Ba5SrFe4O12 (Cmmm); r2SCAN+U; largest atomic magnetic moment 3.74 Bohr magnetons; magnetisation μ0M 0.00 T; min(E_non-FM) − EFM -171 meV per magnetic atom
Gd2Hf2O7 (Fd-3m); r2SCAN meta-GGA; largest atomic magnetic moment 6.86 Bohr magnetons; magnetisation μ0M 0.00 T; min(E_non-FM) − EFM -2 meV per magnetic atom